{"compound": "Mo3P", "space_group": "Pm-3n", "method": "HSE06", "formation energy [eV per atom]": -0.2}
{"compound": "BaSr2Au3O6", "space_group": "C2/m", "method": "PBEsol", "formation energy [eV per atom]": -1.4}
{"compound": "Zn4Be2Se2Te3S", "space_group": "Cm", "method": "r2SCAN+SOC", "remark": "doubtful: it includes the strain energy of another functional's geometry", "formation energy [eV per atom]": -0.7}
{"compound": "ordered Li3Sb0.5As0.5", "space_group": "P-6m2", "system": "SL with (m, n) = (1, 1)", "method": "r²SCAN", "formation energy [eV per atom]": -0.8}
{"compound": "AuRbCsBr", "space_group": "F-43m", "method": "PBEsol", "formation energy [eV per atom]": -1.0}
{"compound": "Ga7P4As3", "space_group": "R3m", "method": "PBEsol", "formation energy [eV per atom]": -0.4}
{"compound": "Ca3SeC3", "space_group": "P-6m2", "method": "HSE06", "formation energy [eV per atom]": -0.7}
{"compound": "MgBaSi", "space_group": "Pnma", "method": "MS-PBEl", "remark": "doubtful: it includes the strain energy of another functional's geometry", "formation energy [eV per atom]": -0.4}
{"compound": "AlInSSe", "space_group": "Pm", "method": "HSE06+D3(BJ)", "formation energy [eV per atom]": -0.8}
{"compound": "TaRe2S5Se", "space_group": "P3m1", "method": "BEEF-vdW", "formation energy [eV per atom]": -0.5}
{"compound": "Y3SiC", "space_group": "Pm-3m", "method": "r²SCAN", "formation energy [eV per atom]": -0.6}
{"compound": "SnGe2Si3N8", "space_group": "R-3m", "method": "LDA", "formation energy [eV per atom]": -0.7}